Simulation summary

At the r2SCAN on r2SCAN+rVV10 geometries level, an N atom (in C6H18HfN3; bonded to 2 H and Hf; accepting an H bond from N) of the adsorbed product of the step N-Hf(NEtMe)3* + NH3 → N-Hf(NH2)(NEtMe)2* + HNEtMe (earlier: Hf(NEtMe)4 binds at N-H and loses NEtMe as HNEtMe) on β-Si3N4(0001) with 6.0 NH2 and 6.0 NH per nm² (coverage 0.67 per nm²) (remark: the product may have lower forms) shows a Bader charge of N (ground state) of -1.39 e, a Bader charge of N (with the core hole, counting its charge) of -1.27 e and an adsorbate's gain of Bader electrons with the core hole (which overstates the charge transfer) of 0.17.